Task: estimate the DFT-HSE06 result for a complex of substitutional tantalum on the zirconium site and substitutional strontium on the zirconium site in m-ZrO2 (charge -2, spin 1/2, about C1 symmetry, nucleus: Zr with 7 O at 2.06 to 2.27 Å, 3.42 Å from the atom with the most spin) (remark: hardly checked against measurements for such a metal; the isotropic part is numerically unsure by about 3 MHz; the isotropic part lacks core polarization).
Answer: ⁹¹Zr hyperfine interaction tensor eigenvalue closest to zero -10.1 MHz, ⁹¹Zr principal hyperfine coupling constant of intermediate magnitude -11.2 MHz and A(⁹¹Zr) principal value (largest in magnitude) -11.9 MHz

Q: What does PBEsol on r²SCAN+rVV10 geometries give for a free-standing (110) film of 8 cation layers cut from tetragonal (P42/nmc) Hf0.5Zr0.5O2 (indexed on a 3.6 × 3.6 × 5.2 Å cell, Hf and Zr in alternate planes, with 2 × (O replaced by 2 F) on each face per 26 Å² cell) (remark: not checked against measurements; the bare film is only metastable; it may have no barrier to the lower form; only metastable)?
A: The reaction energy relative to the bare film per O replaced by 2 F, consuming HF and releasing H2O (negative if favorable) is -2.474 eV.

Q: What does PBEsol ΔSCF on r²SCAN+rVV10 geometries give for a C atom (in CH3O; bonded to 3 H and O) of the adsorbed product of the step OH* + MeOH → OMe* + H2O on hydroxylated bixbyite In2O3(111) surface with 3.4 bridging OH groups per nm² (surface coverage 0.56 nm⁻²) (remark: not checked against measurements; the product may have lower forms)?
A: The C 1s BE shift referenced to C with 3 H and one O as bonded neighbours in methanol vapour is -2.15 eV.

Task: estimate the transition-state theory on HSE06-D3(BJ)//r²SCAN+rVV10 result for the reaction O-AlH2(NMe3)* + H2O → O-AlH(OH)(NMe3)* + H2 (co-reactant's ligand exchange; following O-H* + AlH3(NMe3) → O-AlH2(NMe3)* + H2; the grafted Al is bonded to one O of the surface) on (101)-oriented alpha-cristobalite SiO2 with a silanol number of 4.9 OH/nm2 (all single silanols) (cell area 1.63 nm²) (remark: r2SCAN+rVV10 missed its lab check on barriers; a higher saddle may lie on the way).
Answer: log10 of the rate constant (s⁻¹) for reaction from the adsorbed state at 300 °C 7.1 and log10 of the rate constant (s⁻¹) for reaction from the adsorbed state at 400 °C 7.7

Q: What does r²SCAN+rVV10 give for Ruddlesden-Popper Sr5Ti4O13 with 1 Sr replaced by Pb per 2 formula units (stress-free cell, P1, ideal RP setting with a ≤ b) (remark: not checked against measurements; the cell is polar, so this may be a frozen ferroelectric's response; includes local shifts around the defects)?
A: The ionic polarisation (point-charge model, formal valences) is 4.7 μC/cm².

Task: estimate the rev-vdW-DF2 result for CC(O)O* on Rh(100).
Answer: minimum adsorbate–surface C–Rh distance 2.04 angstrom, minimum adsorbate–surface O–Rh distance 2.05 angstrom, length of the C–C bond in the adsorbed state 1.53 angstrom and longest intra-adsorbate C-O bond length 1.33 angstrom

Task: estimate the G0W0@ωB97X-D3(BJ)//ωB97X-D3(BJ) result for gaseous AlCl2(PH3) (name: dichloro(phosphine)aluminium) (remark: not checked against measurements).
Answer: binding energy of occupied level 7 counted down from the HOMO, degenerate levels counted once 14.6 eV, binding energy of occupied level 8 counted down from the HOMO, degenerate levels counted once 15.0 eV, binding energy of occupied level 9 counted down from the HOMO, degenerate levels counted once 15.6 eV, binding energy of occupied level 10 counted down from the HOMO, degenerate levels counted once 22.7 eV and binding energy of occupied level 11 counted down from the HOMO, degenerate levels counted once 24.3 eV

Task: estimate the r²SCAN+rVV10 result for Sr-substituted polar orthorhombic HfO2 with Sr on 6.25% of cation sites and 3.12% of the O sites vacant to compensate it (film orientation (111), biaxial strain -2%, one Hf30Sr2O62 SQS, switching path: uniform, via Pbcm, oxygen through the cation planes).
Answer: transition-state cell volume normalised by the number of cation sites 32.56 Å3 and calculated bandgap energy (at the transition state) 4.0 eV